DFT results

Compound	Space group	Method	Electron effective mass for density of states calculations [m₀]	m*<sub>DOS</sub>,h [m₀]	Minimum energy separation to the next conduction band for states near the CBM [eV]	Lightest principal electron mass [m₀]	Largest principal value of the conduction-band effective mass tensor [m₀]	Splitting between the spin-up and spin-down conduction band minima [eV]
Cd<sub>5</sub>MgCa<sub>2</sub>BaAsP<sub>5</sub>	P3m1	r²SCAN	0.22	0.98	0.05	0.19	0.44	0.00